Simulation summary

amorphous SiO2 with a surface OH density of 4.1 nm⁻², band of the O-H stretch of hydrogen-bonded OH bonded to Mo and Si (one mode per cell) at the reacting site before the step O-H* + O-MoOCl3* → (O)2MoOCl2* + HCl (earlier: MoOCl4 binds at O-H and loses Cl as HCl), cell area 1.5 nm² | rev-vdW-DF2 (remark: not checked against measurements; one small patch, and a learned potential made the glass) | infrared intensity (per cell, field normal to the surface) 110 km/mol
Si(100)-(2×1), with one NH2 and one H on each dimer, and every NH2 on the same side of the row, band of the symmetric N-H stretch of NH2 bonded to Si (2 modes per cell) at the reacting site before the step N-H* + Hf(NEtMe)4 → N-Hf(NEtMe)3* + HNEtMe, 1.2 nm² cell | DFT-PBEsol (remark: not checked against measurements) | infrared intensity (per cell, field normal to the surface) 7.4 km/mol
(0001) surface of β-Si3N4 bearing 6.0 OH and 6.0 NH per square nanometer, band of the bend of NH bonded to two Si (mixed with the torsion of OH bonded to Si; the lower in wavenumber of 2 such; one mode per cell) at the reacting site before the step O-H* + Hf(NMe2)4 → O-Hf(NMe2)3* + HNMe2, cell area 1.5 nm² | r²SCAN+rVV10 (remark: not checked against measurements) | infrared intensity (per cell, field normal to the surface) 4.4 km/mol
amorphous InGaZnO4 with a surface OH density of 6.9 nm⁻², band of the O-H stretch of weakly hydrogen-bonded OH bonded to two Zn (one mode per cell) at the reacting site after the step O-AlCl2* + H2O → O-AlCl(OH)* + HCl (earlier: AlCl3 monomer binds at O-H and loses Cl as HCl), cell area 1.2 nm² | rev-vdW-DF2 (remark: not checked against measurements; one small patch, and a learned potential made the glass; the product may have lower forms) | infrared intensity (per cell, field normal to the surface) 12 km/mol